At the GW (G₀W₀@r²SCAN) level, a (11-20)-oriented film of Sr2AsI (thickness ≈ 9 Å, indices referred to the ordered cell, Sb substituted for the outermost As) shows a calculated lowest direct bandgap of 2.447 eV.